Calculated properties

Within r2SCAN, orthorhombic NbPd2 [Immm] is found to have an average DOS within approximately ±0.4 eV of the Fermi level of 0.602 states/eV per atom.

Within r2SCAN, V2GaC [P63/mmc] is found to have an average DOS within approximately ±0.4 eV of the Fermi level of 0.566 states/eV per atom.

CoCu2Ni2 [I4mm] was studied in PBEsol, where its average DOS within approximately ±0.4 eV of the Fermi level equals 1.104 states/eV per atom, its electron spin polarization in an energy window around EF equals -39.86 % and its highest spin moment of any atom equals 1.686 μB.

1T-niobium ditelluride [P-3m1] was studied in HSE06+D3(BJ), where its average DOS within approximately ±0.4 eV of the Fermi level equals 0.480 states/eV per atom.

Within PBEsol, Z phase (NbCrN) is found to have an average DOS within approximately ±0.4 eV of the Fermi level of 0.392 states/eV per atom.

Within PBEsol+SOC, NbPd [P4/nmm] is found to have an average DOS within approximately ±0.4 eV of the Fermi level of 0.801 states/eV per atom.

Within MS-B86bl, orthorhombic Sr4RhAu [Pmmn] (SL with (m, n) = (2, 2)) is found to have an average DOS within approximately ±0.4 eV of the Fermi level of 0.408 states/eV per atom.

hexagonal Ti4ZnGaN2 [P-6m2] (SL with (m, n) = (1, 1)) was studied in SOGGA, where its average DOS within approximately ±0.4 eV of the Fermi level equals 0.444 states/eV per atom.

Within PBEsol, rhombohedral Zr4CuZnGa2 [R-3m] is found to have an average DOS within approximately ±0.4 eV of the Fermi level of 0.696 states/eV per atom.

Within HSEsol, tetragonal Ti4CrMoCo2 [P4/mmm] (SL with (m, n) = (1, 1)) is found to have an average DOS within approximately ±0.4 eV of the Fermi level of 0.534 states/eV per atom, an electron spin polarization in an energy window around EF of -13.44 % and a highest spin moment of any atom of 2.874 μB.

Within LDA, monoclinic La2FeRuGe2 [P2_1/m] (SL with (m, n) = (2, 2)) is found to have an average DOS within approximately ±0.4 eV of the Fermi level of 0.815 states/eV per atom.

Within LDA, monoclinic AgAl [P2_1/m] is found to have an average DOS within approximately ±0.4 eV of the Fermi level of 0.239 states/eV per atom.

monoclinic TaNiPt [C2/m] (SL with (m, n) = (2, 2)) was studied in r2SCAN, where its average DOS within approximately ±0.4 eV of the Fermi level equals 0.406 states/eV per atom.

Within LDA, trigonal Sc4ZrTiO2 [P-3m1] (SL with (m, n) = (2, 2)) is found to have an average DOS within approximately ±0.4 eV of the Fermi level of 0.961 states/eV per atom.

Within MS-PBEl, Y2AgMg [Fm-3m] is found to have an average DOS within approximately ±0.4 eV of the Fermi level of 0.963 states/eV per atom.

tetragonal SrCuGaN [P4/nmm] was studied in PBEsol, where its average DOS within approximately ±0.4 eV of the Fermi level equals 0.314 states/eV per atom.